According to hybrid DFT (HSE06), a Ga vacancy with added 2 H near the interface of pseudomorphic Al0.25Ga0.75N on GaN(0001) (4.2 Å into the Al0.25Ga0.75N from interface 1, the Ga face, (0001), of GaN against Al0.25Ga0.75N) (remark: one site in one model; the defect moves or rebonds away from this site; a broken-symmetry spin state; not checked against measurements) has an E_b(2 H), free-atom reference, positive if bound, E_F at E_V(GaN) of 7.66 eV.

At the hybrid DFT (HSE06) level, an O vacancy with added 2 H near the interface of HfO2 on Si(001) (1.1 Å into the amorphous HfO2 from interface 1, the upper (001) face of Si against HfO2) (remark: one site in one model; not checked against measurements) shows an E_b relative to 2 free H atoms (positive if bound), at fixed charge q = 0 of 4.60 eV, an energy to remove 2 H atoms to the free-atom limit, Fermi level at the top of the Si valence band of 6.55 eV, an energy to remove 2 H atoms to the free-atom limit, Fermi level at the Si midgap of 5.43 eV and a binding energy relative to 2 atomic H (positive if bound), E_F = E_VBM + E_g of Si of 4.60 eV.

At the hybrid DFT (HSE06) level, a complex of one nitrogen vacancy and 2 hydrogen atoms near the interface of Si₃N₄ on the polar surfaces of Al₀.₂₅Ga₀.₇₅N (1.2 Å into the amorphous Si3N4 from interface 1, the metal face, (0001), of Al0.25Ga0.75N against Si3N4) (remark: one site in one model; not checked against measurements) shows an E_b relative to 2 free H atoms (positive if bound), at fixed charge q = +2 of 5.60 eV, an E_b relative to 2 free H atoms (positive if bound), at fixed charge q = +1 of 5.38 eV, an E_b relative to 2 free H atoms (positive if bound), at fixed charge q = 0 of 4.34 eV, an E_b relative to 2 free H atoms (positive if bound), at fixed charge q = -1 of 4.46 eV, an E_bind (positive = bound) referenced to 2 H atoms in vacuum, E_F = (E_VBM + E_CBM)/2 of Al₀.₂₅Ga₀.₇₅N of 5.38 eV and a binding energy relative to 2 free H atoms (positive if bound), Fermi level at the CBM of Al₀.₂₅Ga₀.₇₅N of 4.46 eV.